Simulation summary

BiCuZrS₄ (space group Imma) by DFT-r2SCAN => average net Bader charge per Bi atom 1.37 e, average net Bader charge per Cu atom 0.62 e, average net Bader charge per Zr atom 2.15 e, average net Bader charge per S atom -1.04 e
KTlO₂ (space group R-3m) by DFT-r2SCAN => average net Bader charge per K atom 0.82 e, average net Bader charge per Tl atom 1.50 e, average net Bader charge per O atom -1.16 e
DyNi₁₂B₆ (space group R-3m) by DFT-r2SCAN => average net Bader charge per Dy atom 1.79 e, average net Bader charge per Ni atom -0.01 e, average net Bader charge per B atom -0.28 e
NbCrCo (space group Imma) by DFT-r2SCAN => average net Bader charge per Nb atom 0.85 e, average net Bader charge per Cr atom 0.01 e, average net Bader charge per Co atom -0.85 e
V₂Pd₈Sn (space group C2/m) by DFT-r2SCAN => average net Bader charge per V atom 1.19 e, average net Bader charge per Pd atom -0.40 e, average net Bader charge per Sn atom 0.81 e
TiV₂Au (space group P4₂/mmc) by DFT-r2SCAN => average net Bader charge per Ti atom 1.01 e, average net Bader charge per V atom 0.58 e, average net Bader charge per Au atom -2.17 e
GdCuPb (space group P6₃/mmc) by DFT-r2SCAN => average net Bader charge per Gd atom 1.51 e, average net Bader charge per Cu atom -0.41 e, average net Bader charge per Pb atom -1.09 e
Li₄SrN₂ (space group I4₁/amd) by DFT-r2SCAN => average net Bader charge per Li atom 0.84 e, average net Bader charge per Sr atom 1.36 e, average net Bader charge per N atom -2.37 e